Calculations on the Si(Bi) defect (next to 6 Cu) in AuCu5Sn4Bi2 (space group P3m1, No. 156) (1 in 6) with PBEsol yield an electronic density of states near the Fermi level (within about 0.4 eV) of 0.386 states/eV per atom.
With r2SCAN, we obtain for ZrZnGa2 (space group P4/mmm, No. 123) an electronic density of states near the Fermi level (within about 0.4 eV) of 0.253 states/eV per atom.